{"formula": "H-terminated Si(100)-(2×1) (one H per dimer atom)", "case": "band of the Si-H stretch of SiH bonded to three Si (4 modes per cell) at the reacting site before the step Si-H* + RuCp2 → Si-Ru(C5H5)* + CpH, cell covering 1.2 square nanometres", "xc": "DFT-PBEsol", "harmonic wavenumber (intensity-weighted mean) [cm-1]": 2096}
{"formula": "Ta(CH3)(NH3)Cl2* → Ta(NH3)Cl2* + CH3* on the N-terminated ε-TaN(10-11) surface", "xc": "rev-vdW-DF2", "remark": "this method missed its lab check", "activation barrier from the adsorbed reactant [eV]": 0.45}
{"formula": "amorphous InGaZnO4", "case": "Ga atom (bonded to 4 O at 1.85 to 1.89 Å), defect-free, quenched sample 7", "xc": "DFT (r2SCAN)", "remark": "such values missed their lab check; a learned potential made the glass; the sign means little, as η is near 1", "quadrupole coupling C_Q of ⁷¹Ga [MHz]": -9.8, "field-gradient asymmetry η": 0.97}
{"formula": "amorphous GaZnO_x (Ga/Zn = 1/2)", "case": "Ga atom (neighbours O at 1.83, 1.87 and 1.88 Å; H at 1.65 Å; nearest metal Zn at 2.83 Å; 1.65 Å from the defect) at an O vacancy holding one H (charge 0; as H on metal; the missing O was bonded to 1 Ga and 3 Zn; nearest metals Ga at 1.8 Å, Zn at 2.1 Å, Zn at 2.2 Å, Zn at 3.0 Å and Ga at 3.3 Å)", "xc": "DFT (r2SCAN)", "remark": "not checked against measurements; a learned potential made the glass; this method's Ga and In couplings were 30 to 70% too small in two measured radicals; the isotropic part lacks core polarization; this form is never the stable one in HSE06", "isotropic ⁶⁹Ga hyperfine coupling [MHz]": 79.5, "principal ⁶⁹Ga hyperfine value (smallest in size) [MHz]": 74.9, "principal ⁶⁹Ga hyperfine value (middle in size) [MHz]": 75.1, "principal ⁶⁹Ga hyperfine value (largest in size) [MHz]": 88.5}
{"formula": "gas-phase ion-pair formation e⁻ + WCl5(NEtMe) → WCl4(NEtMe)⁺ + Cl⁻ + e⁻", "xc": "PBE0-D3(BJ)//ωB97X-D3(BJ)", "remark": "not checked against measurements", "thermochemical threshold energy at 0 K [eV]": 6.35}
{"formula": "interstitial H in amorphous In-Zn oxide (In:Zn = 1:3)", "case": "mean over samples", "xc": "HSE06 + transition-state theory with r2SCAN prefactors", "remark": "a learned potential made the glass; the activation energy is too high, to judge by measurements", "log10 of the defect's diffusivity in cm²/s (at 100 °C, Fermi level at the conduction band minimum, with trapping at charge -1)": -19.0, "log10 of the defect's diffusivity in cm²/s (at 200 °C, Fermi level at the conduction band minimum, with trapping at charge -1)": -15.2, "log10 of the defect's diffusivity in cm²/s (at 300 °C, Fermi level at the conduction band minimum, with trapping at charge -1)": -12.7, "log10 of the defect's diffusivity in cm²/s (at 400 °C, Fermi level at the conduction band minimum, with trapping at charge -1)": -11.0}
{"formula": "aqueous conversion of [MoCl2(OH)3(H2O)]⁻ (octahedral, triplet) to [MoCl2(OH)3]⁻ (trigonal bipyramidal, triplet)", "case": "equation balanced using liquid H2O", "xc": "ωB97M-V/SMD//B3LYP-D4 with 12 explicit outer waters and a learned potential's vibrations", "remark": "not checked against measurements; unsure by about 10 kJ/mol", "standard Gibbs energy change at 25 °C [kJ/mol]": 15.0}
{"formula": "the reactant complex of the gas-phase reaction HfI4 + Si(NH2)(OSiH3)3 → Hf(NH2)I3 + SiI(OSiH3)3", "case": "singlet; second reactant: a molecular model of an amino group on oxide; surface modeled: silicon oxynitride", "xc": "ωB97X-D3(BJ)", "Hf-I distance (bond that the reaction breaks) [Å]": 2.76, "Hf-I Mayer bond order (bond that the reaction breaks)": 1.05, "Si-N distance (bond that the reaction breaks) [Å]": 1.75, "Si-N Mayer bond order (bond that the reaction breaks)": 1.09, "Hf-N distance (bond that the reaction forms) [Å]": 2.38, "Hf-N Mayer bond order (bond that the reaction forms)": 0.48}
{"formula": "gaseous GaMeEt", "case": "name: ethyl(methyl)gallium", "xc": "ωB97M-V without VV10//ωB97X-D3(BJ)", "remark": "not checked against measurements", "mean static electronic polarizability [Å³]": 11.9}
{"formula": "non-crystalline SiO2 with 4.1 surface OH groups per square nanometer", "case": "reaction O-H* + Hf(OiPr)4 → O-Hf(OiPr)3* + iPrOH (Hf(OiPr)4 = tetraisopropoxohafnium) at a full inhibitor layer of acetic acid (bound by AcOH + OH* → C2H3O2* + H2O; 3.4 per nm²), less one molecule per cell,, cell footprint 1.45 nm²", "xc": "ωB97M-V//r2SCAN+rVV10", "remark": "not checked against measurements; one patch of a glass that a learned potential made; the slab has a lower form", "reaction energy (from the separated reactants to the adsorbed products) [eV]": -1.92}
{"formula": "OH- and NH-terminated β-Si3N4(0001) (6.0 OH/nm², 6.0 NH/nm²)", "case": "reaction N-H* + HfI4 → N-HfI3* + HI, cell footprint 1.50 nm²", "xc": "r2SCAN+rVV10", "remark": "not checked against measurements; other bonds change too; the slab has a lower form", "reaction energy (from the separated reactants to the adsorbed products) [eV]": -0.03, "reaction energy (from the separated reactants to the separated products) [eV]": 0.34, "desorption energy of the gaseous product [eV]": 0.37}
{"formula": "gaseous TeHPh", "case": "name: hydrido(phenyl)tellurium", "xc": "r2SCAN-D4//ωB97X-D3(BJ)", "remark": "not checked against measurements; the ion is at best metastable", "adiabatic electron affinity [eV]": 0.13, "anion vertical detachment energy [eV]": 0.73}
{"formula": "the gas-phase dissociative ionization e⁻ + C3F8 → n-C3F7⁺ + F + 2 e⁻", "case": "parent molecule: octafluoropropane", "xc": "PBE0-D3(BJ)//ωB97X-D3(BJ)", "thermochemical threshold energy at 0 K [eV]": 14.30}
{"formula": "amorphous In-Ga-Zn-O (In:Ga:Zn = 3:2:1)", "case": "Zn atom (bonded to 5 O at 2.01 to 2.16 Å), pristine, quenched model 1", "xc": "r2SCAN with semicore states", "remark": "such values missed their lab check; a learned potential made the glass", "quadrupole coupling C_Q of ⁶⁷Zn [MHz]": -12.8}
{"formula": "first intermediate in the aqueous cleavage of the Si-O bond of SiH3-OSiH3 (a cluster model of hydrogen silsesquioxane) by HF", "case": "3 further explicit waters, etchant at 1 mol/L, associative path; at this point: adduct", "xc": "B3LYP-D4/C-PCM", "Si-O distance (bond to the leaving group) [Å]": 1.820, "Si-F distance (new bond) [Å]": 1.841, "angle between the new bond and the bond to the leaving group [degrees]": 175}
{"formula": "amorphous Al2O3 on an amorphous InGaZn4O7 substrate", "case": "O atom (bonded to 2 Al at 1.78 to 1.81 Å and 1 Zn at 2.20 Å; 4.1 Å from the defect's centre; 0.6 Å into the amorphous Al2O3 from the interface) at an O vacancy with 2 N in place of 2 O beside it (charge +3; spin moment 1 μB; 1.3 Å into the amorphous Al2O3 from the interface) in a stack", "xc": "r2SCAN ΔSCF on HSE06 geometries", "remark": "atoms' shifts narrowly missed their lab check; one small model of the interface; the mean of any spin-split line; includes a wider rearrangement of the stack; atoms move off their sites; includes this model's interface dipole", "core-level O 1s binding-energy shift (relative to the mean line inside the amorphous InGaZn4O7 without the defect) [eV]": 0.97}